Cl-Si(111) surface, reaction GeCl2(g) + Cl* → GeCl3* (insertion in a surface bond) at a surface Si atom, 1.15 nm² cell
functional: rev-vdW-DF2//r²SCAN+rVV10
remark: not checked against measurements
E(pre-reaction complex) − E(surface) − E(gas-phase reactant): -0.30 eV
relative energy of the product (non-interacting reactants taken as zero): 0.58 eV

α-cristobalite SiO2(101) with 4.9 single silanols per nm², reaction O-SiMe3* + HfCl4 → O-HfCl3* + SiMe3Cl (inhibitor's displacement; following O-H* + SiMe3(NMe2) → O-SiMe3* + HNMe2; the grafted Si is bonded to one O of the surface), 1.63 nm² cell
functional: rev-vdW-DF2//r²SCAN+rVV10
remark: not checked against measurements
adsorption energy before reaction, E(adsorbed) − E(separated): -0.88 eV
reaction energy ΔE, separated reactants → separated products: -0.15 eV
energy of the separated products relative to the separated reactants, at the best site found: -0.23 eV
energy change from separated reactants to products still adsorbed on the surface: -0.47 eV
desorption energy of the gaseous product: 0.32 eV

hydroxylated monoclinic HfO2 (-111) surface with 2.3 terminal OH/nm² and 2.3 bridging OH/nm², etch step *Hf + *OH + HCl(g) → *Hf-Cl + H2O(g) (HCl turning OH into H2O), 1.31 nm² cell
functional: r²SCAN+rVV10
remark: not checked against measurements
E_ads of the reactant prior to reaction (more negative = stronger binding): -0.61 eV
E_rxn at the best site found, isolated reactants to isolated products: -0.46 eV

clean Ge(001)-2x1, reaction AsH2C(CH3)3(g) → AsHC(CH3)3* + H* (dissociative adsorption) at the two atoms of one dimer (bare Ge and bare Ge), 2.56 nm² cell
functional: HSE06-D3(BJ)//r²SCAN+rVV10
remark: not checked against measurements
adsorption energy before reaction, E(adsorbed) − E(separated): -1.50 eV
energy change on going from the separated reactants to the product: -2.05 eV

InP(001) 2×2 surface under H coverage, reaction Ga(C2H5)3(g) + H* → Ga(C2H5)2* + C2H6(g) (exchange with a surface group; the molecule's C atom bonds to the surface group's H atom, and the rest of the molecule stays on the surface) at a surface P atom, one H on each dimer, 1.39 nm² cell
functional: rev-vdW-DF2//r²SCAN+rVV10
remark: not checked against measurements
adsorption energy before reaction, E(adsorbed) − E(separated): -1.11 eV
reaction energy ΔE, separated reactants → separated products: -1.53 eV
energy change from separated reactants to products still adsorbed on the surface: -1.39 eV

H-terminated GaN(0001) apart from the reaction site, reaction H2(g) + CH3* → H* + CH4(g) (exchange with a surface group; the molecule's H atom bonds to the surface group's C atom, and the rest of the molecule stays on the surface) at a surface Ga atom, H on three top atoms in four, a neighbouring Ga bears H, 1.05 nm² cell
functional: HSE06-D3(BJ)//r²SCAN+rVV10
remark: not checked against measurements
adsorption energy before reaction, E(adsorbed) − E(separated): -0.24 eV
reaction energy ΔE, separated reactants → separated products: -0.14 eV
energy change from separated reactants to products still adsorbed on the surface: -0.50 eV
desorption energy of the gaseous product: 0.36 eV

Si0.5Ge0.5(100)-(2×1), with one H on each dimer atom, etch step (*Si)GeF3 + HF(g) → *SiH + GeF4(g) (HF breaking the last Ge-Si back bond; once the site has reacted with 2 HF), at a site where one Ge atom starts bonded to F at 1.72, F at 1.74, F at 1.74, Si at 2.39 Å, 1.22 nm² cell
functional: ωB97M-V//r²SCAN+rVV10
remark: not checked against measurements; one random arrangement of the alloy
E_ads of the reactant prior to reaction (more negative = stronger binding): -0.38 eV
overall reaction energy, separated reactants to separated products: 0.28 eV
reaction energy with products still adsorbed, relative to the separated reactants: -0.07 eV
product desorption energy: 0.36 eV

otherwise H-passivated 4H-SiC(11-20), reaction B(CH3)3(g) → B(CH3)2* + CH3* (dissociative adsorption; B(CH3)2 goes to the C atom and CH3 to the Si atom) at two bonded surface atoms (bare Si and bare C), 1.07 nm² cell
functional: RPBE//r²SCAN+rVV10
remark: not checked against measurements
adsorption energy before reaction, E(adsorbed) − E(separated): 0.24 eV
energy change on going from the separated reactants to the product: -0.59 eV

α-Al2O3(0001), hydroxylated, 15.3 bridging OH groups/nm², reaction O-H* + SiH3(NSi2H6) → O-SiH3* + disilazane (first ligand exchange), 1.37 nm² cell
functional: r²SCAN+rVV10
remark: not checked against measurements
adsorption energy before reaction, E(adsorbed) − E(separated): -0.58 eV
reaction energy ΔE, separated reactants → separated products: -0.39 eV
energy of the separated products relative to the separated reactants, at the best site found: -0.59 eV
energy change from separated reactants to products still adsorbed on the surface: -1.24 eV
desorption energy of the gaseous product: 0.85 eV

β-Si3N4(10-10) slab capped with 4.5 NH2/nm² and 4.5 NH/nm², etch step (*N)3Si(NH2) + H2O(g) → (*N)2Si(NH2)(OH) + *NH (H2O breaking the Si-N back bond), 1.32 nm² cell
functional: r²SCAN+rVV10
remark: not checked against measurements
E_ads = E(surface + reactant) − E(surface) − E(reactant): -0.61 eV
ΔE_r for the best of the sites examined (separated reactants to product): -0.54 eV

Si0.25Ge0.75 (001) 2x1, clean, fully strained to Si, in-plane strain −3.0%, reaction BH3(g) → BH2* + H* (dissociative adsorption) at the two atoms of one dimer (bare Si and bare Si), 2.36 nm² cell
functional: RPBE//r²SCAN+rVV10
remark: not checked against measurements; one random arrangement of the alloy
adsorption energy before reaction, E(adsorbed) − E(separated): -1.53 eV
energy change on going from the separated reactants to the product: -1.49 eV

(2×2) oxygen-covered Ru(0001) surface at 1/4 monolayer coverage in hcp sites, reaction H2O → OH* + H* (dissociative adsorption), 1.01 nm² cell
functional: rev-vdW-DF2//r²SCAN+rVV10
remark: not checked against measurements
adsorption energy before reaction, E(adsorbed) − E(separated): -0.84 eV
energy change on going from the separated reactants to the product: -0.12 eV
energy of reaction from isolated reactants to product, at the best site identified: -0.54 eV

pristine Cu(111) surface, reaction SiMe3(NMe2) → SiMe3* + NMe2* (dissociative adsorption), 0.88 nm² cell
functional: rev-vdW-DF2//r²SCAN+rVV10
remark: not checked against measurements
adsorption energy before reaction, E(adsorbed) − E(separated): -0.66 eV
energy change on going from the separated reactants to the product: -0.04 eV

bare GaAs(001)-c(4×4)α, reaction Al(CH3)3(g) → Al(CH3)2* + CH3* (dissociative adsorption; Al(CH3)2 goes to the As atom and CH3 to the Ga atom) at the two atoms of one dimer (bare Ga and bare As), the dimer is the middle one of its block, 1.28 nm² cell
functional: rev-vdW-DF2//r²SCAN+rVV10
remark: not checked against measurements
adsorption energy before reaction, E(adsorbed) − E(separated): -0.70 eV
energy change on going from the separated reactants to the product: -1.03 eV

MgF2(110), ligand transfer F* + SiHCl(CH3)2 → Cl* + SiHF(CH3)2, which hands Cl to a top Mg atom (originally bonded to 5 F), 1.58 nm² cell
functional: ωB97M-V//r²SCAN+rVV10
remark: not checked against measurements
E_ads of the reactant prior to reaction (more negative = stronger binding): -0.99 eV
reaction energy with products still adsorbed, relative to the separated reactants: -0.63 eV